{"formula": "Sr3MgCdSb2Te2", "sg": "P2/m", "case": "(113) surface", "xc": "r2SCAN+rVV10", "surface energy [J/m²]": 0.6}
{"formula": "(110) AuBiTe surface", "sg": "P213, #198", "xc": "r²SCAN", "surface energy [J/m²]": 0.4}
{"formula": "(0001) BiMgCs surface", "sg": "P63/mmc, #194", "case": "alternative slab cut", "xc": "r2SCAN+rVV10", "remark": "may be polar", "surface energy [J/m²]": 0.6}
{"formula": "Mg3Zr4N7", "sg": "I4/mmm", "case": "(001) surface", "xc": "r²SCAN", "surface energy [J/m²]": 1.0}
{"formula": "NaCuBeSnS4", "sg": "I-4", "case": "(101) surface", "xc": "r²SCAN", "remark": "may be polar", "surface energy [J/m²]": 0.3}
{"formula": "(100) InVRu2 surface", "sg": "Fm-3m, #225", "xc": "r2SCAN+rVV10", "surface energy [J/m²]": 2.7}
{"formula": "(114) CuAcAs2 surface", "sg": "I4/mmm, #139", "xc": "r2SCAN+rVV10", "surface energy [J/m²]": 1.0}
{"formula": "(001) Hf2ScCaON3 surface", "sg": "P4/nmm, #129", "xc": "r²SCAN", "surface energy [J/m²]": 0.3}
{"formula": "(100) V7TiC8 surface", "sg": "Fm-3m, #225", "xc": "r²SCAN", "surface energy [J/m²]": 1.4}
{"formula": "(11-2) Hf7PdO16 surface", "sg": "Cc, #9", "xc": "r²SCAN", "remark": "may be polar", "surface energy [J/m²]": 1.7}
{"formula": "(11-20) Co2SrF6 surface", "sg": "P-31m, #162", "xc": "r²SCAN", "surface energy [J/m²]": 0.6}
{"formula": "(111) Y4Sb3O surface", "sg": "P4/nmm, #129", "xc": "GGA-PBEsol", "surface energy [J/m²]": 0.8}
{"formula": "ScNi3Cu2", "sg": "P63mc", "case": "(20-21) surface, no spin", "xc": "r²SCAN", "surface energy [J/m²]": 2.0}
{"formula": "(100) BeBaO2 surface", "sg": "I-42d, #122", "xc": "r²SCAN", "remark": "perhaps lowered by a distortion", "surface energy [J/m²]": 0.2}
{"formula": "Pd20Te7", "sg": "R-3", "case": "(2-1-13) surface", "xc": "r²SCAN", "surface energy [J/m²]": 0.9}
{"formula": "(10-1) Hf7Mg4N12 surface", "sg": "C2, #5", "xc": "r²SCAN", "surface energy [J/m²]": 2.7}